DFT results

Q: What does HSE06 hybrid DFT give for Ta at an interstitial site in α-Al2O3 (R-3c) (net spin 0 μB at charge +3 and 1 μB at charge +2, in a metastable form at charge +2) (remark: one charge is never the lowest (negative U); it has rearranged away from the named sites; from an extrapolated curve; such barriers missed their lab check, and real ones can be far lower)?
A: The classical capture barrier from the configuration-coordinate curves (electron capture at charge +3) is 0.58 eV.

Task: estimate the HSE06 hybrid DFT result for a F atom occupying an O lattice site complexed with an O vacancy in alpha-quartz SiO2 (P3_221) (net spin 0 μB at charge +1 and 1 μB at charge 0) (remark: one vibration describes it poorly; from an extrapolated curve; such barriers missed their lab check, and real ones can be far lower).
Answer: classical capture barrier from the configuration-coordinate curves (electron capture at charge +1) 0.04 eV

Q: What does r2SCAN meta-GGA give for a F atom occupying an O lattice site complexed with an In vacancy in bixbyite In2O3 (Ia-3) (on the In site with 6 O neighbours at a mean 2.19 Å, net spin 1 μB at charge +1 and 0 μB at charge 0) (remark: one charge is never the lowest (negative U); a lower electronic state was found; such barriers missed their lab check, and real ones can be far lower)?
A: The classical capture barrier from the configuration-coordinate curves (electron capture at charge +1) is 0.09 eV and the Marcus capture barrier (electron capture at charge +1) is 0.05 eV.

Q: What does DD-r2SCAN give for a Li atom occupying a Ga lattice site complexed with a Zn atom occupying a Ga lattice site in wurtzite GaN (net spin 1 μB at charge -2 and 0 μB at charge -3) (remark: the pair isn't bound at some charges; such barriers missed their lab check, and real ones can be far lower)?
A: The classical capture barrier from the configuration-coordinate curves (electron capture at charge -2) is 0.13 eV, the Marcus capture barrier (electron capture at charge -2) is 0.16 eV and the Marcus capture barrier (hole capture at charge -3) is 0.89 eV.

Task: estimate the DD-r2SCAN result for a B atom occupying a Ga lattice site complexed with an As vacancy in zinc-blende GaAs (F-43m) (net spin 0 μB at charge +3 and 1 μB at charge +2) (remark: one charge is never the lowest (negative U); such barriers missed their lab check, and real ones can be far lower).
Answer: classical capture barrier from the configuration-coordinate curves (hole capture at charge +2) 0.01 eV

Task: estimate the HSE06 hybrid DFT result for substitutional Te complexed with substitutional Te in c-Si (net spin 0 μB at charge +2 and 1 μB at charge +1) (remark: it has rearranged away from the named sites; from an extrapolated curve; such barriers missed their lab check, and real ones can be far lower).
Answer: classical capture barrier from the configuration-coordinate curves (electron capture at charge +2) 0.77 eV

Task: estimate the HSE06 hybrid DFT result for a Ru atom occupying a Ti lattice site in rutile TiO2 (P4_2/mnm) (net spin 2 μB at charge +2 and 3 μB at charge +1) (remark: depends on the cell's size; the host also self-traps holes; such barriers missed their lab check, and real ones can be far lower).
Answer: classical capture barrier from the configuration-coordinate curves (hole capture at charge +1) 0.03 eV and Marcus capture barrier (hole capture at charge +1) 0.04 eV

Q: What does r2SCAN meta-GGA give for a Si-on-N antisite defect complexed with H at an interstitial site in beta-Si3N4 (on the N site with 3 Si neighbours at a mean 1.74 Å, net spin 1 μB at charge -1 and 0 μB at charge -2, in a metastable form at charge -2) (remark: one charge is never the lowest (negative U); the pair isn't bound at some charges; from an extrapolated curve; such barriers missed their lab check, and real ones can be far lower)?
A: The classical capture barrier from the configuration-coordinate curves (hole capture at charge -2) is 2.42 eV.

Q: What does HISS give for a N atom occupying an O lattice site complexed with a Ga vacancy in beta-Ga2O3 (on the Ga site with 4 O neighbours at a mean 1.84 Å and the O site with 3 Ga neighbours at a mean 1.87 Å, net spin 2 μB at charge 0 and 1 μB at charge -1) (remark: one charge is never the lowest (negative U); the host also self-traps holes; from an extrapolated curve; such barriers missed their lab check, and real ones can be far lower)?
A: The classical capture barrier from the configuration-coordinate curves (hole capture at charge -1) is 0.73 eV.

Task: estimate the DD-r2SCAN result for a S atom occupying an O lattice site complexed with an O vacancy in monoclinic HfO2 (P2_1/c) (on the O site with 3 Hf neighbours at a mean 2.08 Å and the O site with 3 Hf neighbours at a mean 2.08 Å, net spin 0 μB at charge 0 and 1 μB at charge -1, in a metastable form at charge 0) (remark: one charge is never the lowest (negative U); from an extrapolated curve; such barriers missed their lab check, and real ones can be far lower).
Answer: classical capture barrier from the configuration-coordinate curves (electron capture at charge 0) 0.00 eV and Marcus capture barrier (electron capture at charge 0) 0.01 eV

Task: estimate the HSE06 hybrid DFT result for a Hf atom occupying an In lattice site complexed with an O self-interstitial in InGaZnO4 (P2/m) (with its cations ordered, on the In site with 6 O neighbours at a mean 2.19 Å, net spin 1 μB at charge 0 and 0 μB at charge -1) (remark: one charge is never the lowest (negative U); from an extrapolated curve; such barriers missed their lab check, and real ones can be far lower).
Answer: classical capture barrier from the configuration-coordinate curves (hole capture at charge -1) 0.28 eV

Task: estimate the DD-r2SCAN result for S on Ge's site next to a vacancy of Ge in diamond-cubic Ge (Fd-3m) (net spin 1 μB at charge -1 and 0 μB at charge -2) (remark: less sure for a partly filled level; depends on the cell's size; from an extrapolated curve; such barriers missed their lab check, and real ones can be far lower).
Answer: classical capture barrier from the configuration-coordinate curves (electron capture at charge -1) 0.16 eV

Task: estimate the HSE06 hybrid DFT result for a N atom occupying an O lattice site in ordered Hf0.5Zr0.5O2 (Pc) (on the O site with 2 Hf + 2 Zr neighbours at a mean 2.19 Å, net spin 1 μB at charge +4 and 0 μB at charge +3) (remark: it has rearranged away from the named sites; one charge is never the lowest (negative U); such barriers missed their lab check, and real ones can be far lower).
Answer: classical capture barrier from the configuration-coordinate curves (electron capture at charge +4) 1.84 eV and Marcus capture barrier (electron capture at charge +4) 1.66 eV

Task: estimate the r2SCAN meta-GGA result for a Sn atom occupying a La lattice site in A-La2O3 (net spin 1 μB at charge -2 and 0 μB at charge -3) (remark: one charge is never the lowest (negative U); the same atoms are lower as another defect; such barriers missed their lab check, and real ones can be far lower).
Answer: classical capture barrier from the configuration-coordinate curves (electron capture at charge -2) 0.02 eV and Marcus capture barrier (electron capture at charge -2) 0.01 eV

Task: estimate the r2SCAN meta-GGA result for substitutional S in cubic diamond (C) (net spin 0 μB at charge 0 and 1 μB at charge -1) (remark: a lower electronic state was found; one charge would lose its carrier to a band; such barriers missed their lab check, and real ones can be far lower).
Answer: classical capture barrier from the configuration-coordinate curves (electron capture at charge 0) 0.09 eV and Marcus capture barrier (electron capture at charge 0) 0.09 eV

Task: estimate the r2SCAN meta-GGA result for a vacancy of Ge in rutile GeO2 (P42/mnm) (net spin 2 μB at charge 0 and 1 μB at charge -1) (remark: the same atoms are lower as another defect; the spin is unsure; such barriers missed their lab check, and real ones can be far lower).
Answer: classical capture barrier from the configuration-coordinate curves (electron capture at charge 0) 0.10 eV, Marcus capture barrier (electron capture at charge 0) 0.16 eV and Marcus capture barrier (hole capture at charge -1) 0.00 eV